Calculated properties

With r2SCAN+D3(BJ), we obtain for a sheet of TaTi2Sn2Se10 (C2/m) (1 layer) a work function φ of 5.52 eV.
Calculations on the tetragonal CaFeCoC2 (100) surface (#119) (5.1 Å film) with DFT-r2SCAN yield a work function φ of 4.15 eV.
Calculations on the hexagonal HfOsAs (10-10) surface (#189) (22.5 Å film) with DFT-HSE06 yield a work function φ of 3.91 eV.
With DFT-HSE06, we obtain for the hexagonal Ta2Co3Sn (10-10) surface (#194) (4.3 Å film) a work function φ of 4.06 eV.
With DFT-r2SCAN, we obtain for the (010) surface of Zr2Ti3Ge4 (P21/c) (6.9 Å film) a work function φ of 3.28 eV.
Calculations on a sheet of Nb2AgF12 (P-1) (1 layer) with r2SCAN+D3(BJ) yield a work function φ of 8.64 eV.
Calculations on a substitutional Cl impurity at the Se site (next to 2 Pt and 1 Ta) in a sheet of TaPtS2Se2 (12.5% Cl) with DFT (LDA) (remark: doubtful) yield a work function φ of 5.21 eV.
Calculations on the tetragonal TaV4Mo5 (101) surface (#123) (9.0 Å film) with DFT (LDA) yield a work function φ of 3.66 eV.
Calculations on the orthorhombic Mg2CuNiGe2 (010) surface (#72) (12.3 Å film) with DFT-r2SCAN yield a work function φ of 3.66 eV.
With OFR2, we obtain for the tetragonal Zr4RuRh (101) surface (#123) (15.6 Å film) a work function φ of 3.03 eV.
With vdW-DF, we obtain for the (100) surface of Ru6Pt (C2/m) (4.4 Å film) a work function φ of 4.36 eV.
With DFT-r2SCAN, we obtain for the tetragonal CdSn4Te5 (100) surface (#87) (4.9 Å film) a work function φ of 4.20 eV.
With rev-vdW-DF2, we obtain for the tetragonal Hf3Ru2Pd (110) surface (#123) (9.0 Å film) a work function φ of 4.47 eV.
With DFT-r2SCAN, we obtain for the monoclinic Ba2AgCu (010) surface (#11) (6.9 Å film) a work function φ of 2.43 eV.
Calculations on the orthorhombic WMo2Ge6 (100) surface (#69) (7.0 Å film) with DFT-r2SCAN yield a work function φ of 4.36 eV.
With DFT (LDA), we obtain for a (100) film of ScHfSn (about 8 Å thick ({110} on the underlying tetragonal axes), with Zr for the outermost Sc) a work function φ of 4.12 eV.
With MGGAC, we obtain for a thin film exposing the (100) face of SrMgAg (about 8 Å thick (on the ordered crystal's own axes), with Cu for the outermost Ag) a work function φ of 3.32 eV.
With DFT-r2SCAN, we obtain for a substitutional Co impurity at the Fe site in a sheet of FeNiTe (1 in 8) (remark: doubtful) a work function φ of 4.13 eV.
With DFT-HSE06, we obtain for the (001) surface of Hf4NO (P21/c) (14.0 Å film) a work function φ of 3.79 eV.
Calculations on the monoclinic Y3Ge2Si2 (001) surface (#12) (13.4 Å film) with DFT (LDA) yield a work function φ of 3.21 eV.
With HSEsol, we obtain for the tetragonal PdAsO4 (110) surface (#109) (6.9 Å film) a work function φ of 7.87 eV.
Calculations on the cubic Ti2Rh6B (111) surface (#225) (13.5 Å film) with HISS yield a work function φ of 5.12 eV.
Calculations on the half-Heusler MgPdSb (110) surface (15.5 Å film) with DFT-HSE06 yield a work function φ of 4.48 eV.
With r2SCAN+rVV10, we obtain for the hexagonal ScNbC2 (11-20) surface (#194) (6.4 Å film) a work function φ of 3.60 eV.
Calculations on a thin film exposing the (110) face of Sc2PdCu2 (about 12 Å thick (on the ordered crystal's own axes), with Ni for the outermost Cu) with DFT-PBEsol yield a work function φ of 3.58 eV.
Calculations on the (001) surface of Li2Ta3N5 (C2/m) (9.6 Å film) with DFT-HSE06 yield a work function φ of 2.97 eV.
Calculations on the (100) surface of Mg6RhAg (I4/mmm) (9.1 Å film) with sX-LDA yield a work function φ of 3.98 eV.
Calculations on a thin film exposing the (001) face of TaSn (about 11 Å thick, with Pb for the outermost Sn) with TM yield a work function φ of 3.96 eV.
Calculations on the (101) surface of HfTa5Mo4 (P4/mmm) (12.6 Å film) with HISS yield a work function φ of 3.69 eV.
Calculations on the rhombohedral ScMoO2 (10-10) surface (#166) (8.7 Å film) with DFT-PBEsol yield a work function φ of 4.08 eV.
With HSE03, we obtain for a (110) film of ZrNi2Ga (about 8 Å thick, with Ge for the outermost Ga) a work function φ of 3.68 eV.
With mBEEF, we obtain for a thin film exposing the (001) face of SrNi2In2 (about 10 Å thick (on the ordered crystal's own axes)) a work function φ of 4.13 eV.